Computed values

With DFT-r2SCAN, we obtain for the In_Sn defect (next to 2 Au and 4 Cu) in monoclinic Au1 Cu3 Sn4 (space group P2/m, no. 10) (1 of 16 replaced) (remark: doubtful: it includes the strain energy of another functional's geometry) a substitution energy E_sub of -0.21 eV.
Calculations on a (0 0 1)-oriented surface of orthorhombic NiGe (slab thickness = 5.7 Å) with DFT-PBEsol yield an E_surf of 1.62 J m-2.
Calculations on the Pd_Ru defect (next to 6 Pt and 6 Ru) in rhombohedral Pt1 Ru2 (space group R32, no. 155) (1 of 16 replaced) with DFT-r2SCAN yield a substitution energy E_sub of 0.54 eV.
With DFT-PBEsol, we obtain for the Ga_Si defect (site 2 of 3) in trigonal Ge2 Si1 Sn1 (space group P3m1, no. 156) (1 of 9 replaced) a lattice constant a of 4.099 Å, a length of lattice vector c of 20.45 Å, an avg. dopant–NN distance (4 neighbors) of 2.498 Å and a relative change in volume per atom of 0.094 %.
Calculations on the neutral Sb_As defect in monoclinic As1 S2 Sb2 (space group C2/m, no. 12) (30-atom cell, chemical potentials of the pure elements) with rSCAN (remark: doubtful: it includes the strain energy of another functional's geometry) yield a defect formation enthalpy ΔHf of 0.16 eV.
Calculations on the (010) surface of GeSi2N4 (space group P21/m) (4.4 Å film) with DFT-PBE yield a CBM depth below vacuum of 5.16 eV.
With rVV10, we obtain for the Ge_Si defect (next to 2 Hf, 3 Mo, 6 Si and 1 Ti) in orthorhombic Hf1 Mo2 Si4 Ti1 (space group Pmm2, no. 25) (dopant: Ge, 12.5%) a density of electronic states g(E) within roughly 0.4 eV on either side of the Fermi level of 0.612 states/eV per atom.
With PET-OMat-S (machine-learned potential), we obtain for a (11-20)-oriented surface of trigonal Hg1 N2 Sn1 (space group P3m1, no. 156) (slab thickness = 5.3 Å) an E_surf of 0.73 J m-2.
Calculations on a (1 0 1)-oriented surface of alpha-cristobalite-like CO2 (space group P4_12_12, no. 92) (slab thickness = 9.9 Å) with DFT-PBE yield a ⟨dNN⟩ of 1.308 Å, a z_max − z_min of the slab's atomic positions of 9.693 Å and a separation of the closest pair of atoms of 1.177 Å.
With r²SCAN+D3(BJ), we obtain for a 2D form of Janus SnSSe (space group P3m1, no. 156) (3 layers thick) (remark: doubtful) an ionization potential (IP) of 5.98 eV.
With DFT-PBEsol, we obtain for monoclinic Al5 Co1 Ni1 (space group Cm, no. 8) a lattice constant a of 8.706 Å, a length of lattice vector b of 2.779 Å, a length of lattice vector c of 7.907 Å, a density ρ of 4.388 g/cc, a ⟨dNN⟩ of 2.504 Å and an interaxial angle β in the conventional cell of 92.59 deg.
Calculations on orthorhombic Al2 Ga1 In2 Sb5 (space group Imm2, no. 44) with DFT-r2SCAN yield an enthalpy of formation of -0.24 eV atom⁻¹.
With PBE+D3(BJ), we obtain for a sheet of In2SeS (space group P-3m1) (2 layers) a reciprocal of the direction-averaged inverse hole effective mass of 1.831 m_0.
Calculations on orthorhombic B4 Co1 (space group Pnnm, no. 58) with DFT-PBE yield a theoretical band-gap energy of 0.00 eV.
With HSE06@PBE, we obtain for the (11-20) surface of MgZnO2 (space group P3m1) (6.5 Å film) a theoretical band-gap energy of 4.00 eV. As measured, Mg0.5Zn0.5O (alloy) has a band gap of 4.5 eV (film, metastable solid solution).
Calculations on a (0 1 0)-oriented surface of orthorhombic Ge2 Si2 V1 W1 (space group Cmmm, no. 65) (slab thickness = 12.0 Å) with DFT-PBE yield an E_surf of 1.65 J m-2.
With DFT-PBEsol, we obtain for the (11-20) surface of NiCuAl3 (space group P3m1) (8.1 Å film) an E_surf of 1.55 J m-2.
With DFT-PBEsol, we obtain for a (11-20)-oriented surface of trigonal C2 Ge1 Mo1 (space group P3m1, no. 156) (slab thickness = 8.0 Å) an E_surf of 2.04 J m-2.
With DFT-PBE, we obtain for the Mn_Ir defect in hexagonal Co3 Ir1 (space group P-6m2, no. 187) (dopant: Mn, 25%) a density of electronic states g(E) within roughly 0.4 eV on either side of the Fermi level of 1.211 states/eV per atom, a spin polarization around the Fermi energy of -8.58 %, a net spin magnetic moment per cell of 20.47 μB and a maximum spin magnetic moment on a single atom of 2.213 μB.
Calculations on cubic Bi3 Sb1 Y4 (space group Pm-3m, no. 221) with DFT-PBE yield a theoretical HOMO-LUMO gap of 0.000 eV.
With PBE+D3(BJ), we obtain for orthorhombic As1 Ga1 P1 Tl1 (space group Pmm2, no. 25) a theoretical HOMO-LUMO gap of 0.000 eV.
Calculations on the (110) surface of rock-salt KCl (space group Fm-3m) (11.0 Å film) with DFT-r2SCAN yield a theoretical smallest direct gap of 5.111 eV. As measured, bulk KCl (Fm-3m) has a band gap of 8.4 eV (direct).
With DFT (LDA), we obtain for the P_O defect (next to 2 Ti) in tetragonal Ba2 Nb1 O6 Ti1 (space group P4/mmm, no. 123) (1 of 24 replaced) (remark: doubtful: it includes the strain energy of another functional's geometry) a substitution energy E_sub of 6.98 eV.
Calculations on MoMn (space group Cmmm) with DFT-PBEsol yield a density of electronic states g(E) within roughly 0.2 eV on either side of the Fermi level of 0.980 states/eV per atom, an average Fermi velocity of 4.217 10⁵ m/s, a spin polarization around the Fermi energy of 39.47 % and a maximum spin magnetic moment on a single atom of 1.644 μB.
Calculations on the neutral Vac_Br defect in trigonal Br1 Ge1 I1 (space group P3m1, no. 156) (periodic cell with 27 atoms) with DFT (LDA) (remark: doubtful) yield a net spin magnetic moment per cell of 0.250 μB and a maximum spin magnetic moment on a single atom of 0.014 μB.
Calculations on RuNiSi2 (space group P21) with DFT-PBEsol yield a lattice constant a of 4.559 Å, a length of lattice vector b of 4.602 Å, a length of lattice vector c of 4.560 Å and an interaxial angle β in the conventional cell of 90.03 deg.
Calculations on the Fe_Ir defect in cubic Ir1 O2 (space group Pa-3, no. 205) (1 of 8 replaced) with RPBE yield a density of electronic states g(E) within roughly 0.4 eV on either side of the Fermi level of 0.577 states/eV per atom, a spin polarization around the Fermi energy of 3.58 %, a net spin magnetic moment per cell of 2.629 μB and a maximum spin magnetic moment on a single atom of 1.488 μB.
Calculations on a (11-20)-oriented surface of trigonal Al1 Ga1 P1 Sb1 (space group P3m1, no. 156) (slab thickness = 4.1 Å) with DFT-PBE yield a CBM depth below vacuum of 3.65 eV.
With PET-MAD-S 1.6 (machine-learned potential), we obtain for orthorhombic As2 Ga1 In1 (space group Pmc2_1, no. 26) an enthalpy of formation of -0.39 eV atom⁻¹.
Calculations on a (1 1 0)-oriented surface of Cd1 Te1 (slab thickness = 11.7 Å) with DFT-PBEsol (remark: doubtful: it includes the strain energy of another functional's geometry) yield an E_surf of 0.27 J m-2.
With DFT (LDA), we obtain for W substituting for In (site 3 of 3) in In3GaO6 (space group R3) (1 in 12) a net spin magnetic moment per cell of 1 μB and a maximum spin magnetic moment on a single atom of 0.349 μB.
With DFT (LDA), we obtain for orthorhombic Ir1 O4 Ru1 (space group Cmmm, no. 65) a density of electronic states g(E) within roughly 0.4 eV on either side of the Fermi level of 0.499 states/eV per atom.